Calculated properties

compound & symmetry & case & observed & functional & result \\
\hline
B$_{3}$Ti$_{2}$ & Cmcm & (010) surface plane & - & the study of adsorption in HSE06 (starting from r2SCAN's structures) & hydrogen adsorption energy calculated with the HSE06 hybrid functional -0.856 eV; energy of adsorption of CO from the Heyd–Scuseria–Ernzerhof (HSE06) functional -3.98 eV; HSE06 adsorption energy of H relative to that of CO 3.12 eV \\
W2C & Pbcn & (101) surface & W2C (phase not stated): work function 3.8 eV & r²SCAN & work function φ 4.43 eV \\